Calculated properties

The La(C) defect in 4H-CSi (on the 2b site with 4 Si neighbours at a mean 1.88 Å) was studied in DFT (r2SCAN) (remark: this charge state isn't settled), where its nearest-neighbour La–Si distance, charge state +1 equals 2.61 angstrom and its off-center distance of the La dopant, charge state +1 equals 0.67 angstrom.